Simulation summary

the reaction Hf(cyclo[CCHCHCHCH])Cp(NH)* → Hf(cyclo[CCHCHCHCH])(Cp)* + NH* on Hf/N-terminated HfN(100)
functional: optB88-vdW//rev-vdW-DF2
remark: the same calculation in rev-vdW-DF2 missed its lab check
forward barrier E_a,fwd, referenced to the adsorbed reactant: 2.29 eV

a-InGaO (In:Ga = 1:2), O atom (neighbours Ga at 1.84 Å (which has 4 O), Ga at 1.84 Å (4 O), In at 2.14 Å (7 O)), defect-free, quenched sample 3, 1 eV broadening, energy scale calibrated to ZnO's measured peak
functional: LAK with a full core hole on r2SCAN geometries
remark: not checked against measurements; a learned potential made the glass
O K-edge absorption cross section at the 1st of 3 peaks: 1.06 Mb
oxygen K-edge photoabsorption cross section at peak 2 of 3: 0.95 Mb
oxygen K-edge X-ray absorption cross section at peak 3 of 3: 0.41 Mb

aqueous reaction H3PO4 + In(OH)2(NHInF(OH)(H2O))(H2O) → P(O)(OH)2(OInF(OH)(H2O)) + In(OH)2(NH2)(H2O), undissociated molecules at 1 mol/L in pure water, no explicit solvent
functional: ωB97M-V/C-PCM//B3LYP-D4
remark: checked against only a few measurements
Δ_rG(25 °C): -34.4 kJ/mol

Ti/Ir(111) (single adatom, 1.5% biaxial compression)
functional: PBEsol
remark: not checked against measurements
adatom migration barrier for hopping in the most favourable direction: 0.388 eV

(101)-oriented alpha-cristobalite SiO₂ with a silanol number of 4.9 OH/nm2 (all single silanols), reaction O-H* + SiH3Me → O-SiH2Me* + H2 (first ligand exchange), 1.63 nm² cell
functional: r2SCAN+rVV10
zero-point vibrational energy (ZPVE) correction to the barrier from the adsorbed state: -0.07 eV
zero-point vibrational energy (ZPVE) correction to the transition state energy with respect to the isolated reactants: -0.05 eV
zero-point correction to the adsorption energy of the unreacted molecule: 0.02 eV
ZPE correction to the reaction energy from separated reactants to separated products: -0.16 eV

reaction Ru(cymene)(tmm)* → Ru(cyclo[C(CH(CH3)2)CHCHC(CH2)CHCH])(tmm)* + H* on Ru(0001) precovered with 7.5 NH per nm², 1.59 nm² cell, cymene: p-cymene, tmm: trimethylenemethane
functional: rev-vdW-DF2
remark: this method missed its lab check on clean surfaces' barriers; the layer has a lower arrangement that the search missed; any barrier to entering the layer is left out
E_a,app (from the gas-phase reactant): -0.22 eV

Si(110) surface whose outermost atoms are each bonded to one terminal H, ordered monolayer of the alkene C8H8 (Si-H* + R-CH=CH2 → Si-CH2CH2R*, R = phenyl), 4.79 molecules per nm², 2 per cell
functional: rev-vdW-DF2
mean number of adsorbate–substrate bonds: 1 per molecule
average C(molecule)–Si(surface) bond distance: 1.92 angstrom

hydroxyl-terminated monoclinic HfO₂(-111) with 2.3 terminal and 2.3 bridged OH per nm², band of the O-H stretch of hydrogen-bonded OH bonded to two Hf (2 modes per cell) at the reacting site before the step O-H* + ZrCl4 → O-ZrCl3* + HCl, 1.3 nm² cell
functional: PBEsol
remark: not checked against measurements
IR band intensity per simulation cell (electric field along the surface normal): 92 km/mol

amorphous InGaZnO_x (In/Ga/Zn molar ratio 1/3/6), Zn atom (neighbours O at 1.88, 1.90, 1.92 and 2.21 Å; nearest metal Zn at 2.94 Å; 2.33 Å from the defect) at interstitial H (charge +1; as a hydroxyl; nearest metals Zn at 2.3 Å, Ga at 2.5 Å, Ga at 2.6 Å, Zn at 2.7 Å and Ga at 3.1 Å)
functional: HSE06 ΔSCF on r2SCAN geometries
remark: not checked against measurements; a learned potential made the glass; without the cell's charged background, about 0.2 eV higher per unit of positive charge
core-electron binding energy shift ΔCEBE of Zn 2p from the Zn mean in the defect-free film: 0.18 eV

theta-aluminium oxide, N_O-V_Al complex, charge +4, at a 3-fold site of O, Cs symmetry, local vibrational mode: the 2nd highest of 3
functional: r2SCAN
remark: its lab check passed, but had no case like this; the structure may be metastable in r2SCAN
harmonic vibrational frequency: 1427 1/cm
harmonic vibrational frequency (100-site supercell, single k-point): 1419 1/cm
harmonic vibrational frequency with the defect's ¹⁴N replaced by ¹⁵N: 1393 1/cm

dititanium nitride (P4₂/mnm, tetragonal), S at a vacancy trap on the Ti sublattice, S next to 5 Ti and 4 N
functional: r2SCAN
shortest sulfur-titanium distance: 2.34 angstrom
shortest sulfur-nitrogen distance: 2.52 angstrom
distance from S to the nearest ideal Ti lattice site (vacant): 1.35 angstrom

product complex of the gas-phase ligand metathesis TaI₅ + Al(N(CH₃)₂)3 → Ta(N(CH₃)₂)I4 + Al(N(CH₃)₂)2I, singlet
functional: r2SCAN-D4//ωB97X-D3(BJ)
remark: not checked against measurements
enthalpy minus the summed enthalpies of the isolated reactants, all at 298 K: -124.7 kJ/mol

cobalt (P6₃/mmc, hexagonal), randomly distributed B interstitials, 12.0 per 100 lattice sites, begun with parallel moments
functional: LDA on PBEsol geometries
remark: from only two cells; many defects may have changed form on relaxing; a cell changed shape, which a film might not allow
average magnitude of the atomic magnetic moments: 1.20 μ_B
largest absolute magnetic moment on any atom: 1.60 μ_B

the gas-phase protolysis MoCl2I3 + HI → MoClI4 + HCl
functional: CCSD(T)//ωB97X-D3(BJ)
remark: the same calculation in ωB97M-V missed its lab check on transition metals' reaction enthalpies
heat of reaction ΔH at 298 K: -17.1 kJ/mol

interstitial H near the interface of Si3N4 on Si(111), 0.3 Å into the Si from interface 1, bonded to 1 N at charge +1, bonded to 1 Si at charge -1, Fermi level at the VBM of Si, against H2 molecules
functional: r2SCAN
remark: one site in one model; not checked against measurements
ΔE_f, charge state 0: 0.91 eV
ΔE_f, charge state -1: 1.98 eV

isolated neutral Os–Tl diatomic system, lowest electronic state found, spin-unrestricted
functional: scalar-relativistic r2SCAN
number of excess majority-spin electrons at a distance of 2 Å: 3
number of excess majority-spin electrons at a distance of 2.2 Å: 3
number of excess majority-spin electrons at a distance of 2.4 Å: 3